DFT results

## (110) Ga1 Mg1 Ni2 surface [No. 225], 4.1 Å thin film
r²SCAN results
specific surface energy: 1.2 J/m²

## Mo1 Nb1 S4 [No. 187], neutral S monovacancy (V_S) (next to 3 Mo), 24-atom supercell, referenced to the pure elements
PET-MAD-S 1.6 (machine-learned potential) results
remark: doubtful: it includes the strain energy of another functional's geometry
E_f: 3.1 eV

## TaWMo [P3m1], neutral Mo vacancy, 27-atom cell, from the pure elements
GGA-PBE results
remark: doubtful
E_f: 4.0 eV

## C1 N1 Nb1 Zr1 [No. 123]
GGA-PBEsol results
density of states within about 0.2 eV of the Fermi energy: 0.358 states/eV per atom
average vF: 7.902 10⁵ m/s

## (100) Ba2 Ge4 Ni5 surface [No. 12], 16.2 Å thin film
WC results
remark: doubtful
density of states within about 0.2 eV of the Fermi energy: 0.545 states/eV per atom

## CdZnTe2 [P3m1], (11-20) surface, 6.6 Å film
GGA-PBEsol results
specific surface energy: 0.3 J/m²

## CdI2-type iron(II) iodide
GGA-PBE results
remark: not the ground state; doubtful: it includes the strain energy of another functional's geometry
formation enthalpy: -0.2 eV atom⁻¹
measured: formation enthalpy -25 kcal/mol, or -0.361 eV/atom (298 K)

## Mo1 W1 [No. 67], neutral W monovacancy (V_W), biaxially strained by -1.6% in the (001) plane ({110} in cubic notation), cell of 36 atoms
GGA-PBEsol results
mean outward NN displacement Δr around the defect: -0.021 Å
max. displacement of host atoms: 0.033 Å